Computed values

- Rh [Fm-3m], La migration by the vacancy mechanism, on Rh's site, paired with a vacancy of Rh: RPBE on r2SCAN geometries (remark: the same calculation in r2SCAN missed its lab check on differences between solutes) activation energy of diffusion with equilibrium vacancies 2.52 eV, activation energy of diffusion at a fixed vacancy concentration 0.77 eV
- Ti [P63/mmc], Co migration by the vacancy mechanism, on Ti's site, paired with a vacancy of Ti: r²SCAN (remark: this method missed its lab check on differences between solutes; a lower path may be missing) activation energy of diffusion with equilibrium vacancies 2.98 eV, activation energy of diffusion at a fixed vacancy concentration 0.64 eV
- Ta2C (ditantalum carbide) [P-3m1], vacancy-assisted molybdenum migration, Ta sublattice, paired with V_Ta, rich limits at the elemental references or the onset of spontaneous vacancy formation, other compounds not considered: optB86b-vdW on r2SCAN geometries (remark: the same calculation in r2SCAN missed its lab check; diffusion in real samples may be far faster) activation energy of diffusion with equilibrium vacancies (Ta-rich) 8.53 eV, activation energy of diffusion with equilibrium vacancies (C-rich) 7.54 eV
- Al3Sc (scandium trialuminide) [Pm-3m], vacancy-assisted rhodium migration, Al sublattice, paired with V_Al, rich limits at the elemental references or the onset of spontaneous vacancy formation, other compounds not considered: PBEsol on r2SCAN geometries (remark: the same calculation in r2SCAN missed its lab check; diffusion in real samples may be far faster) activation energy of diffusion with equilibrium vacancies (Al-rich) 3.35 eV, activation energy of diffusion with equilibrium vacancies (Sc-rich) 2.72 eV